Computed values

Q: What does r2SCAN+rVV10 give for La2AuInSe5 in Cmc2_1, no. 36?
A: The hole mass (along a) is 0.76 m_e, the hole mass (along b) is 0.78 m_e and the hole mass (along c) is 1.6 m_e.

Q: What does r2SCAN give for CsHB2P2O9 in P2_1/c, no. 14?
A: The hole mass (at 3° from a) is 14 m_e.

Task: estimate the r2SCAN+U result for PbCo2V2O8 in I4_1cd, no. 110.
Answer: hole mass (in the ab plane) 22 m_e and hole mass (along c) 4.5 m_e

Q: What does r2SCAN give for Na2Ti9O19 in C2/m, no. 12?
A: The hole mass (along b) is 2.4 m_e.

Q: What does r2SCAN+rVV10 give for C9H7FO4 in P-1?
A: The hole mass (at 3° from b) is 3.9 m_e and the hole mass (at 18° from the normal to the ab plane) is 35 m_e.

Task: estimate the r2SCAN result for Np2O2Se in P-3m1, no. 164.
Answer: hole mass (in the ab plane) 5.2 m_e and hole mass (along c) 9.7 m_e

Q: What does r2SCAN+rVV10 give for Ba4As2O in P2_1/m, no. 11?
A: The hole mass (at 2° from c) is 0.24 m_e, the hole mass (along b) is 1.2 m_e and the hole mass (at 2° from the normal to the bc plane) is 5.9 m_e.

Q: What does r2SCAN give for KNaSeO3 in P-3m1, no. 164?
A: The hole mass (in the ab plane) is 25 m_e and the hole mass (along c) is 2.6 m_e.